DFT results

Compound  Space group  System  Functional  Remark  Result
tetragonal CsMg2Zn2As3  P-4m2  -  AM05  -  calculated widest gap in the density of states around E_F 0.973 eV; calculated HOMO-LUMO gap 0.973 eV
AgZn5  P-62m  neutral B interstitial, 36-atom cell  r2SCAN meta-GGA  -  density of states N(E) averaged over approximately E_F ± 0.4 eV 0.205 states/eV per atom
hexagonal bismuth selenobromide  P63mc  2D sheet, 4 ML  PBEsol+D3  doubtful  E_vac − E_VBM 6.5 eV
monoclinic Cs2PbZn2S4  C2/m  Te_S (3-fold site), 1-in-12 replacement  MACE-MPA-0 (machine-learned potential)  -  energy of substitution 0.5 eV
Sr3PdCu  -  thin (010)-oriented layer, thickness: approx. 8 Å, indexing: ordered cell  optB88-vdW  -  density of states N(E) averaged over approximately E_F ± 0.2 eV 0.647 states/eV per atom
Sr7Ca3  P-1  -  optB88-vdW  -  density of states N(E) averaged over approximately E_F ± 0.2 eV 1.212 states/eV per atom
monoclinic In5Ga2Sn4  C2/m  Ge_Sn (8-fold site), 1-in-12 replacement  GGA-PBEsol  -  density of states N(E) averaged over approximately E_F ± 0.4 eV 0.453 states/eV per atom
tetragonal Zr2PdSi2  P4/mbm  Pd_Zr⁰, supercell size: 40 atoms  r2SCAN meta-GGA  -  mean outward relaxation of the nearest neighbours around the defect -0.023 Å; maximum host-atom displacement 0.108 Å
CoTiRhSe4  Cm  (010) surface, 8.7 Å film  HSE06 hybrid DFT  doubtful: it includes the strain energy of another functional's geometry  surface energy per unit area 0.7 J/m^2
tetragonal La2IrPt3Ga4  P-4m2  Ga_i⁰, relative to the pure elements, supercell of 30 atoms  BEEF-vdW  doubtful: it includes the strain energy of another functional's geometry  defect formation enthalpy ΔH_f 2.1 eV
monoclinic Au2Ag3Zn6  C2/m  -  GGA-PBEsol  -  isotropic shear modulus μ (Hill approximation) 24.52 GPa; VRH Young's modulus 68.29 GPa; isotropic Poisson ratio (VRH) 0.393; polycrystalline longitudinal sound velocity 3.651 km s⁻¹; shear sound speed (polycrystalline) 1.535 km s⁻¹; Debye temperature Θ_D from the average sound velocity 204.7 K
orthorhombic TaAlB (100) surface  Cmcm  slab thickness = 8.2 Å  r2SCAN meta-GGA  -  mean nearest-neighbour distance 2.201 Å; height difference between the highest and lowest nuclei in the film 6.855 Å; minimum nearest-neighbour distance 1.700 Å